{"formula": "a free-standing (010) film of 8 cation layers cut from brookite (Pbca) TiO2", "case": "indexed on a 9.2 × 5.4 × 5.1 Å cell, bare", "xc": "r2SCAN+rVV10", "remark": "not checked against measurements; these methods wrongly put other TiO2 phases below rutile", "energy difference ΔE relative to the bulk tetragonal rutile (P42/mnm) phase [meV per cation]": 219.1, "energy of the bulk counterpart above bulk rutile (P42/mnm) [meV per cation]": -15.8}